First-principles data

We ran r2SCAN meta-GGA on interstitial C at the coherent twin boundary on (10-11) in hexagonal Ru [P6₃/mmc] and found that its Bader charge of C (on the lowest site in the fault) is -0.86 e, its distance from C to its nearest atom (on the lowest site in the fault) is 1.988 Å, its Bader charge of C (far from the fault) is -0.90 e, its distance from C to its nearest atom (far from the fault) is 1.997 Å and its relaxation volume (far from the fault) is 7.9 Å³.
When a C atom (in C5H9N2, which has no bond to the surface; bonded to H, C and N; one of 2 alike) of reacted 1,3-dimethylimidazol-2-ylidene (turned into C5H9N2 (with H from the slab, with no bond to the surface)) on hydroxylated α-cristobalite SiO₂(101) (single silanols, 4.9 OH/nm²) (coverage 0.61 per nm²) is calculated with r2SCAN on r2SCAN+rVV10 geometries (remark: other products may be lower), the Bader charge of C (ground state) is 0.49 e, the Bader charge of C (with the core hole, counting its charge) is -0.78 e and the adsorbate's gain of Bader electrons with the core hole (which overstates the charge transfer) is 0.09.